Computed values

formula; space group; case; method; result
BaCd3F8; Pm-3m; -; DFT-LDA; Debye temperature from elastic wave velocities 286.1 K
TiAgIr2; P4/mmm; on the lattice of TiAgAl2; revPBE; "near-Fermi-level density of states (DOS, window half-width ≈ 0.2 eV) 0.862 states/eV per atom; ⟨vF⟩ 2.863 10⁵ m/s"